r2SCAN gives Ti₅Al₂C₃ MAX phase a volume of 13 Å³ per atom.